Formula & Space group & Method & Result \\
\hline
K₂AgPaSe₄ & P2/m & r2SCAN+rVV10 & n-type DOS effective mass 13 m_0; effective density of states in the conduction band at 300 K 1.1e+21 per cm³; energy separation to the next conduction band 0.03 eV; valence-band hole effective mass 1.0 m_0; hole density-of-states effective mass 1.4 m_0; effective valence band density of states (300 K) 4.1e+19 per cm³ \\
NiSiAsP₂ & Cm & r²SCAN & g(EF) 0.31 per eV per atom \\
ZrIrAl & Pnma & r²SCAN & ratio of absorption cross-section to particle volume for a small sphere suspended in water at wavelengths of 400 to 700 nm 13 μm²/μm³; ratio of absorption cross-section to particle volume for a small sphere suspended in water at wavelengths of 700 to 1350 nm 4.8 μm²/μm³ \\
Na₂HfSnTe₄ & P2/m & r2SCAN+rVV10 & Hf 5d PDOS per atom integrated over occupied states 2.7; Sn 5s PDOS per atom integrated over occupied states 1.9; centre of gravity of the occupied Sn 5s states with respect to the Fermi energy -6.02 eV; Sn 5p PDOS per atom integrated over occupied states 1.9; Te 5s PDOS per atom integrated over occupied states 1.8; centre of gravity of the occupied Te 5s states with respect to the Fermi energy -11.48 eV \\